DFT results

## Al5Ru8Ti3 [I4mm], Zn substitutional on Al (Zn_Al) (site 1 of 5), 1 in 10
HSE06 results
density of states within about 0.4 eV of the Fermi level: 0.500 states/eV per atom

## silver(II) sulfate [I-4], Se substitutional on O (Se_O), 1 in 16
vdW-DF2 results
density of states within about 0.4 eV of the Fermi level: 0.332 states/eV per atom